With RPBE, we obtain for a Si dangling bond (backed by two Si and one O) near the interface of HfO2/SiO2 on Si(001) (model 2) (0.5 Å into the Si from interface 1, the upper (001) face of Si against SiO2, total charge 0, reaction: Si• + HCl → Si-Cl + H) (remark: one path at one site in one model; not checked against measurements) an energy of the initial state with respect to the neutral dangling bond plus free HCl of 0.31 eV, a relative energy of the transition state (zero: separated neutral dangling bond and HCl gas molecule) of 0.79 eV, a final-state energy, E$_{FS}$, with the bare neutral dangling bond and HCl in the gas phase as the energy zero of 0.50 eV and a reaction energy at infinite separation of reactants and products of 0.34 eV.

With HSE06, we obtain for Ge dangling bond with two Ge and one O back bonds near the Ge(001)/Al$_2$O$_3$ interface (0.9 Å into the Ge from interface 1, the upper (001) face of Ge against Al2O3, total charge 0, reaction: Ge• + HCl → Ge-Cl + H) (remark: one path at one site in one model; the released atom ends up bonded, not free; not checked against measurements) an energy of the initial state with respect to the neutral dangling bond plus free HCl of 0.72 eV, a relative energy of the transition state (zero: separated neutral dangling bond and HCl gas molecule) of 0.95 eV and a final-state energy, E$_{FS}$, with the bare neutral dangling bond and HCl in the gas phase as the energy zero of -0.24 eV.